DFT results

At the r2SCAN meta-GGA level, Bi6ZrO8(PO4)2 [C2] shows a pressure coefficient of the band gap dE_g/dP of -12.2 meV/GPa, a computed band-gap deformation potential dE_g/d ln V of 0.72 eV, a computed direct band gap deformation potential ∂Eg,dir/∂ln V of 0.72 eV and a bulk modulus of 58.6 GPa.
According to r2SCAN meta-GGA, Ca4SeS3 [P4/mmm] has a pressure coefficient of the band gap dE_g/dP of -41.7 meV/GPa, a computed band-gap deformation potential dE_g/d ln V of 2.44 eV, a computed direct band gap deformation potential ∂Eg,dir/∂ln V of 2.44 eV and a bulk modulus of 58.6 GPa.
At the r2SCAN meta-GGA level, HfZr2Ni4Bi2Sb2 [I-42m] shows a pressure coefficient of the band gap dE_g/dP of -0.7 meV/GPa, a computed band-gap deformation potential dE_g/d ln V of 0.08 eV, a computed direct band gap deformation potential ∂Eg,dir/∂ln V of -0.11 eV and a bulk modulus of 113 GPa.
At the r2SCAN meta-GGA level, CaSc2TiO6 [R3] shows a pressure coefficient of the band gap dE_g/dP of 12.4 meV/GPa, a computed band-gap deformation potential dE_g/d ln V of -2.11 eV, a computed direct band gap deformation potential ∂Eg,dir/∂ln V of -2.31 eV and a bulk modulus of 170 GPa.